First-principles data

| compound | space group | case | theory | remark | EA [eV] |
|---|---|---|---|---|---|
| ordered In0.875Al0.125Sb | F-43m, #216 | (100) surface, terminated by half a plane of In over 4 Sb, from the bulk band edges | r²SCAN+rVV10 | - | 4.19 |
| strontium orthoplumbate | Pbam, #55 | (101) surface, terminated by O over O, from the bulk band edges | r2SCAN meta-GGA | - | 2.94 |
| ordered Mg0.5Hg0.5Se | P3m1, #156 | (10-10) surface, terminated by MgSe over HgSe, from the bulk band edges | r²SCAN+rVV10 | - | 5.01 |
| NaSm3SiS7 | P6_3, #173 | (10-10) surface, terminated by S over S and Sm, from the bulk band edges | r2SCAN meta-GGA | 4f levels left out | 3.78 |
| ZnSnAsP | I2_12_12_1, #24 | (001) surface, terminated by half a plane of As over Sn, from the bulk band edges | r2SCAN meta-GGA | - | 4.38 |
| CrVO4-type indium orthophosphate | - | (010) surface, terminated by half a plane of In over 2 O, from the bulk band edges | HSE06 hybrid DFT | - | 5.37 |
| ordered CuAlTe1.5Se0.5 | C2, #5 | (20-1) surface, terminated by Te over Al, from the bulk band edges | HSE06 hybrid DFT | - | 3.39 |
| RhSi3P3 | P2_1, #4 | (100) surface, terminated by half a plane of Si over P, P, Si and Si, from the bulk band edges | r2SCAN meta-GGA | - | 4.08 |